Computed values

Cd4Se3Te (space group No. 156); bond-order (force field); lowest q = 0 optical phonon frequency ν_opt (minus sign if imaginary): 38.53 cm^-1
CaISb (space group No. 69); PET-MAD-S 1.6 (machine-learned potential); lowest q = 0 optical phonon frequency ν_opt (minus sign if imaginary): 50.00 cm^-1
GeSi6Sn (space group No. 111); DFT (r2SCAN); lowest q = 0 optical phonon frequency ν_opt (minus sign if imaginary): 89.76 cm^-1
Sr3Bi2O8 (space group R-3m); DFT-PBEsol; lowest q = 0 optical phonon frequency ν_opt (minus sign if imaginary): -125.4 cm^-1
CuF4Mn (space group No. 65); PET-OMat-S (machine-learned potential); lowest q = 0 optical phonon frequency ν_opt (minus sign if imaginary): -175.5 cm^-1
Co6NbW (space group No. 187); MACE-MPA-0 (machine-learned potential); lowest q = 0 optical phonon frequency ν_opt (minus sign if imaginary): 107.1 cm^-1
Al5Cu (space group No. 164), under uniaxial strain of -3% in the [0001] direction; DFT (r2SCAN); lowest q = 0 optical phonon frequency ν_opt (minus sign if imaginary): 32.60 cm^-1
Cl10Cs6FeZn (space group No. 121); PET-OMat-S (machine-learned potential); lowest q = 0 optical phonon frequency ν_opt (minus sign if imaginary): 21.57 cm^-1